DFT results

r²SCAN predicts that SeTe4Zn5 (space group I-4) (on the lattice of Zn5STe4) has a median optical transition energy of 5.051 eV.

HSE06+BSE predicts that As4BaCaMg4 (space group Cmmm) has a median optical transition energy of 3.595 eV.

r²SCAN predicts that Rb3IrH6 (space group Fm-3m) (at 3 GPa) has a median optical transition energy of 8.036 eV.

r²SCAN predicts that Al6As3In2Sb5 (space group P3m1) has a median optical transition energy of 3.995 eV.

TPSS predicts that double perovskite Ca2MgO6W has a median optical transition energy of 7.902 eV.

GGA-PBEsol predicts that CdCsF5Rb2 (space group Immm) has a median optical transition energy of 13.47 eV.

r2SCAN-L gives Ni2In-type F2Sr (at 12 GPa) a median optical transition energy of 14.29 eV.

GGA-PBEsol gives RhAsS (space group Pmn21) a median optical transition energy of 3.077 eV.

r2SCAN+rVV10 gives Cd2Pb2SeTe3 (space group Amm2) a median optical transition energy of 3.880 eV.

MGGAC gives C2Mg (space group P4_2/mnm) a median optical transition energy of 7.601 eV.

v2-sregTM gives AsS3Sc3 (space group Cm) a median optical transition energy of 4.582 eV.

SCAN+rVV10 predicts that Sr8SnPbO12 (space group R-3) has a median optical transition energy of 8.564 eV.

r²SCAN predicts that lithium niobate-type GeO3Zn (-0.8% biaxial strain in the (11-20) plane) has a median optical transition energy of 10.48 eV, a strain-induced change in total energy of 1.806 meV/atom and an average in-plane stress (tensile positive) of -3.379 GPa.

r²SCAN predicts that AlAsGaSb (space group Pmm2) has a median optical transition energy of 3.945 eV.

HSE06+BSE predicts that CdMgSe2 (space group Amm2) has a median optical transition energy of 5.160 eV.

LDA predicts that Pb3Cl2Br4 (space group P-3m1) has a median optical transition energy of 5.208 eV.